At the LAK level, trigonal C6 Si5 Ta1 in P3m1, no. 156 (biaxial ε_∥ = -2.4%, (11-20) plane) shows an electronic density of states near the Fermi level (within about 0.4 eV) of 0.138 states/eV per atom.

At the vdW-DF-cx level, TiSn3Se8 in R-3m (on the lattice of TiSn3S8) shows an electronic density of states near the Fermi level (within about 0.4 eV) of 0.383 states/eV per atom.

At the DFT-r2SCAN level, rhombohedral C3 N4 Ti7 in R3m, no. 160 (biaxial ε_∥ = +1.5%, (11-20) plane) shows an electronic density of states near the Fermi level (within about 0.4 eV) of 0.318 states/eV per atom, a strain energy E_s of 8.100 meV/atom and a mean in-plane normal stress in the tension-positive convention of 8.738 GPa.

According to DFT-PBE, orthorhombic Cr1 Sb2 in Pnn2, no. 34 (-3.6% [010] uniaxial strain) has an electronic density of states near the Fermi level (within about 0.4 eV) of 0.346 states/eV per atom and a highest spin moment of any atom of 2.267 μB. In the lab, unstrained Cr1 Sb2 (marcasite/loellingite type, Pnnm) shows an ordered moment of 1.94 μB (for Cr, 4 K, neutron diffraction).